Calculated properties

CaZrIrAl (#216)
functional: PBEsol
remark: doubtful
average electron effective mass: 0.92 m₀

Zr6CrAs2 (P-62m), at 15 GPa
functional: r²SCAN
average volume per atom: 18 Å³ per atom

PbSnMgTe3 (#44), (100) in-plane biaxial strain of +2%
functional: PBEsol
average volume per atom: 31 Å³ per atom

KSbBr4 (#12)
functional: r²SCAN+D3(BJ)
computed band gap: 1.8 eV

Cu2HfTe3 (#12), -3.6% [100] uniaxial strain
functional: PBEsol
strain-induced change in total energy: 8.522 meV per atom
σ (uniaxial, tension positive): -3.209 GPa

HfVSi4C6 (#8)
functional: HSE06
largest local spin magnetic moment μ_spin: 1.047 μB

KLuTe4 (#125)
functional: PET-OMat-S (machine-learned potential)
average volume per atom: 34 Å³ per atom

uranium dialuminide (#227), +0.8% [001] uniaxial strain
functional: PBEsol
average volume per atom: 19 Å³ per atom

Sn2Te3 (R-3m), +2.4% biaxial strain in the (0001) plane
functional: TM
DOS near E_F (about ±0.2 eV): 0.530 states/eV per atom

yttrium oxyiodide (#166), (0001) in-plane biaxial strain of +2.4%
functional: r²SCAN+D3(BJ)
hole effective mass m_h* harmonically averaged over directions: 0.835 m₀
strain-induced change in total energy: 10.87 meV per atom
avg. in-plane stress (+ = tension): 3.029 GPa

VRhAu (#107)
functional: r²SCAN
ΔE_f: -0.2 eV atom⁻¹

CsNa2TaSe3O (Cm), at 1 GPa
functional: HSE06
computed band gap: 3.5 eV